[r²SCAN on HSE06 geometries] germanium-I, nearest-neighbor In_Ge–S_Ge pair, at the measured lattice, charge 0, spin 1/2, about C3v symmetry, nucleus: Ge with 3 Ge at 2.45 Å and 1 S at 2.47 Å, with the most spin, mean of 3 alike (remark: the cell is far too small for this state; sensitive to the k-mesh; the isotropic part lacks core polarization): isotropic ⁷³Ge hyperfine coupling a = -53.8 MHz, axial ⁷³Ge hyperfine coupling b (A∥ = a + 2b) = -5.66 MHz
[DD-PBE0 on HSE06 geometries] α-quartz GeO2 (P3121), Al on Ge's site next to F on O's site, charge -1, spin 1/2, about C1 symmetry, nucleus: Ge with 3 O at 1.79 Å, with the most spin (remark: this charge is never the stable one; the isotropic part lacks core polarization): isotropic ⁷³Ge hyperfine coupling a = -889 MHz, axial ⁷³Ge hyperfine coupling b (A∥ = a + 2b) = -18.1 MHz
[r²SCAN on HSE06 geometries] β-Ga2O3 (C2/m), Fe on Ga's site next to Ge on Ga's site, charge 0, spin 2, on the Ga site with 4 O at a mean 1.84 Å and the Ga site with 6 O at a mean 2.00 Å, about C1 symmetry, nucleus: Ge with 4 O at 1.73 to 1.78 Å, part of the defect, 3.32 Å from the atom with the most spin (remark: the isotropic part lacks core polarization): isotropic ⁷³Ge hyperfine coupling a = -1.12 MHz, axial ⁷³Ge hyperfine coupling b (A∥ = a + 2b) = 0.07 MHz
[HSE06 hybrid DFT] α-alumina, nearest-neighbor Ge_Al–Ge_Al pair, charge -1, spin 1/2, about C1 symmetry, nucleus: Ge with 6 O at 2.05 to 2.31 Å, part of the defect, 3.43 Å from the atom with the most spin (remark: this charge is never the stable one; the isotropic part lacks core polarization): isotropic ⁷³Ge hyperfine coupling a = -5.23 MHz, axial ⁷³Ge hyperfine coupling b (A∥ = a + 2b) = -0.06 MHz
[HSE06 hybrid DFT] zinc-blende SiGe, Ir_Si, an ordered alloy, charge 0, spin 1/2, about C3v symmetry, nucleus: Ge with 4 Si at 2.40 to 2.41 Å, 6.13 Å from the atom with the most spin, mean of 3 alike (remark: the isotropic part lacks core polarization): isotropic ⁷³Ge hyperfine coupling a = -7.44 MHz, axial ⁷³Ge hyperfine coupling b (A∥ = a + 2b) = -0.94 MHz
[r²SCAN on HSE06 geometries] hexagonal lanthanum oxide, nearest-neighbor Ge_La–V_O pair, charge 0, spin 1/2, on the O site with 4 La at a mean 2.39 Å, about Cs symmetry, nucleus: Ge with 2 O at 1.91 Å, part of the defect and with the most spin (remark: this charge is never the stable one; the isotropic part lacks core polarization): isotropic ⁷³Ge hyperfine coupling a = -7.60 MHz, axial ⁷³Ge hyperfine coupling b (A∥ = a + 2b) = -24.8 MHz
[r²SCAN on HSE06 geometries] carbon (C) (No. 227), nearest-neighbor Ge_C–N_C pair, charge 0, spin 1/2, about Cs symmetry, nucleus: Ge with 1 N at 1.73 Å and 3 C at 1.77 to 1.79 Å, part of the defect, 2.69 Å from the atom with the most spin (remark: the isotropic part lacks core polarization): isotropic ⁷³Ge hyperfine coupling a = 0.34 MHz, axial ⁷³Ge hyperfine coupling b (A∥ = a + 2b) = 0.27 MHz
[PBEsol on HSE06 geometries] beta-silicon nitride (No. 176), nearest-neighbor C_Si–Ge_Si pair, charge +1, spin 1/2, about C1 symmetry, nucleus: Ge with 4 N at 1.80 to 1.90 Å, part of the defect, 3.34 Å from the atom with the most spin (remark: the isotropic part lacks core polarization): isotropic ⁷³Ge hyperfine coupling a = 2.20 MHz, axial ⁷³Ge hyperfine coupling b (A∥ = a + 2b) = -0.12 MHz
[r²SCAN on HSE06 geometries] C-type yttrium oxide, nearest-neighbor Ge_Y–Si_Y pair, charge +1, spin 1/2, on the Y site with 6 O at a mean 2.28 Å and the Y site with 6 O at a mean 2.28 Å, about C1 symmetry, nucleus: Ge with 3 O at 1.82 to 1.89 Å, part of the defect and with the most spin (remark: this charge is never the stable one; the isotropic part lacks core polarization): isotropic ⁷³Ge hyperfine coupling a = -753 MHz, axial ⁷³Ge hyperfine coupling b (A∥ = a + 2b) = -16.3 MHz
[HSE06 hybrid DFT] α-quartz silica, nearest-neighbor Ge_Si–Cu_i pair, charge +2, spin 1/2, about C1 symmetry, nucleus: Ge with 4 O at 1.68 to 1.81 Å, part of the defect, 2.84 Å from the atom with the most spin (remark: the isotropic part lacks core polarization): isotropic ⁷³Ge hyperfine coupling a = 1.91 MHz, axial ⁷³Ge hyperfine coupling b (A∥ = a + 2b) = 0.07 MHz